Simulation summary

At the collision-limit rate theory on r2SCAN-D4//ωB97X-D3(BJ) level, the gas-phase ligand exchange NiCl2 + BH3 → NiHCl + BH2Cl (remark: not checked against measurements; no saddle was found, and the real rate may be far lower; the pair may be trapped as a complex) shows a common logarithm of an upper bound on the second-order rate coefficient in cm³ molecule⁻¹ s⁻¹ at 100 °C in the infinite-pressure limit of -15.6, a common logarithm of an upper bound on the second-order rate coefficient in cm³ molecule⁻¹ s⁻¹ at 200 °C in the infinite-pressure limit of -13.8, a common logarithm of an upper bound on the second-order rate coefficient in cm³ molecule⁻¹ s⁻¹ at 300 °C in the infinite-pressure limit of -12.7 and a common logarithm of an upper bound on the second-order rate coefficient in cm³ molecule⁻¹ s⁻¹ at 400 °C in the infinite-pressure limit of -11.9.

According to HSE06 hybrid DFT, a beryllium atom occupying a gallium lattice site (BeGa) in ZnInGaO$_{4}$ (#160) (remark: the carriers may be the host's own; a charge may not be stable; the host's gap may be too narrow; not checked against measurements) has a (0/+1) donor level above the valence band of 0.79 eV and a donor ionization energy (0/+1) of 2.25 eV.

At the r2SCAN-D4//ωB97X-D3(BJ) level, gaseous Sb(SiMe3)3 (name: tris(trimethylsilyl)antimony) (remark: not checked against measurements; the ion is at best metastable) shows an adiabatic electron affinity of -0.26 eV and a VDE of the anion of 1.04 eV.

At the RPBE at r2SCAN's lattice level, a nitrogen–fluorine defect pair ($\mathrm{N_{O}}$–$\mathrm{F_{i}}$) in α-quartz SiO$_{2}$ (#154) (charge -1, C1 symmetry, local vibrational mode: the only one, an asymmetric Si-N-Si stretch, in a phonon gap) (remark: its lab check passed, but had no case like this) shows a harmonic frequency ω of 991 cm⁻¹.

At the scalar-relativistic LDA level, an isolated C⁰–Pt⁰ atom pair (pair energy minus the sum of the isolated-atom energies, lowest state found) (remark: not checked against measurements) shows a pair interaction energy at an interatomic distance of 0.5 Å of 719.1 eV, a pair interaction energy at an interatomic distance of 0.6 Å of 400.2 eV and a pair interaction energy at an interatomic distance of 0.7 Å of 223.4 eV.

At the r2SCAN with HSE06 band edges level, an indium atom occupying a zirconium lattice site (InZr) in HfZrO$_{4}$ (#4) (atomically ordered alloy, each species in equilibrium with its pure elemental phase) (remark: not checked against measurements) shows a ΔH$_{f}$ (E$_{F}$ = E$_{VBM}$ + E$_{g}$/2) of 5.98 eV and a lowest-formation-energy charge state at midgap of -1 e.

At the HISS level, extra O atom at an interstitial site near the amorphous HfO$_{2}$/amorphous In$_{3}$GaZn$_{2}$O$_{8}$ interface (1.8 Å into the amorphous In3GaZn2O8 from interface 1, bonded to 1 Hf + 1 O at charge +2, bonded to 1 Hf + 2 Zn at charge -2, Fermi level at the VBM of amorphous In3GaZn2O8, against O2 molecules) (remark: one site in one model; not checked against measurements) shows a ΔE$_{f}$, charge state 0 of 0.64 eV.

At the r2SCAN+rVV10 level, wurtzite AlN with Ga on 12.5% of the cation sites and Lu on 12.5% of the cation sites (stress-free, one quasi-random Al36Ga6Lu6N48 cell) shows a volumetric mass density of 4.827 g/cm^3, an effective polar phonon frequency normal to the c axis of 621 cm⁻¹ and an effective polar phonon frequency along c of 559 cm⁻¹.

At the HSE06 on r2SCAN geometries level, an O atom (bonded to 3 In and 1 Zn; 3.66 Å from the defect) at interstitial H (charge -1; as H on metal; nearest metals Zn at 1.6 Å, In at 1.9 Å, In at 2.9 Å, Zn at 3.1 Å and In at 3.5 Å) in amorphous In-Zn-O with In:Zn = 5:1 (remark: such values missed their lab check; a learned potential made the glass; usually not the lowest form at this charge) shows a ¹⁷O quadrupole coupling constant (C_Q) of 4.16 MHz.

According to PBE0-D3(BJ) on r2SCAN+rVV10 geometries, the reaction Si-O + NH3 → Si-NH2 + H-O of one molecule with one Si-O bond in a-SiOCN (11 at.% H, Si$_{40}$O$_{40}$N$_{18}$C$_{10}$H$_{14}$ supercell) (one representative bond, r = 1.63 Å, attacked atom Si (neighbors O ×1, N ×2, C ×1), leaving atom O (neighbors Si ×2, bond angle 114°)) (remark: the glass is a bond-switching model) has a calculated Γ-point band gap of the cell before the molecule is introduced of 6.67 eV, a calculated Γ-point band gap of the supercell in the pre-reaction complex of 6.71 eV, a calculated E$_{g}$(Γ) at the transition state of 6.44 eV and a calculated supercell band gap at Γ in the product state of 6.59 eV.

At the r2SCAN+rVV10 level, polar orthorhombic (Pca21) ZrO$_{2}$ with Sc on 3.12% of the cation sites and Nb on 3.12% of the cation sites (cell relaxed to zero stress, single Zr$_{30}$ScNbO$_{64}$ SQS, all units switched together through Pbcm, oxygen penetrating the cation planes) (remark: this method missed its lab check; real films switch at far lower fields) shows an ideal coercive field from the steepest point of the switching energy profile, forward of 13.6 MV/cm and an E$_{c}$,int from the path's maximum slope, backward direction of 13.6 MV/cm.

According to scalar-relativistic MP2, an isolated H⁰–K⁰ atom pair (pair energy minus the sum of the isolated-atom energies, lowest state found) (remark: not checked against measurements) has a pair interaction energy at an interatomic distance of 1.3 Å of 2.604 eV, a pair interaction energy at an interatomic distance of 1.4 Å of 1.408 eV, a pair interaction energy at an interatomic distance of 1.5 Å of 0.492 eV, a pair interaction energy at an interatomic distance of 1.6 Å of -0.198 eV and a pair interaction energy at an interatomic distance of 1.8 Å of -1.065 eV.

According to RPBE//rev-vdW-DF2, the reaction of adsorbed WOF$_{4}$ with adsorbed BH$_{2}$ to form adsorbed WOF$_{3}$ and BH$_{2}$F on W(110) (remark: this method puts whole depositions too far uphill) has a surface reaction energy ΔE, each adsorbate in its own cell of -0.69 eV.

According to detailed balance with unit sticking on r2SCAN+rVV10//rev-vdW-DF2, PF$_{3}$ on δ-Ni$_{2}$Si(100), Ni-terminated, in the b < a < c axis setting (remark: the same calculation in rev-vdW-DF2 missed its lab check on binding energies) has a log10 k$_{des}$ (s⁻¹) at 200 °C of -3.6, a log10 k$_{des}$ (s⁻¹) at 300 °C of -0.2 and a log10 k$_{des}$ (s⁻¹) at 400 °C of 2.2.

According to optB88-vdW//r2SCAN+rVV10, tricarbonyl(trimethylenemethane)ruthenium adsorbed on a full inhibitor layer of aniline (bound by aniline → C6H6N* + H*; 2.7 per nm²), less one molecule per cell, on clean NiSi(010) (Pnma setting, b the shortest axis) (in-plane cell area 1.13 nm²) (remark: not checked against measurements; the slab has a lower form) has an adsorption energy for molecular (undissociated) adsorption, negative if favourable of -1.02 eV.

At the harmonic transition-state theory on RPBE//rev-vdW-DF2 level, the step in which adsorbed HCOOH and adsorbed O react to give adsorbed HCOO and adsorbed OH on Mo(321) shows a log10 of the forward rate constant in s⁻¹ at 200 °C, per site at unit coverages of 9.0, a log10 of the forward rate constant in s⁻¹ at 300 °C, per site at unit coverages of 9.6, a log10 of the forward rate constant in s⁻¹ at 400 °C, per site at unit coverages of 9.9 and a log10(k$_{rev}$/s⁻¹) at 300 °C, per site at unit coverages of 1.9.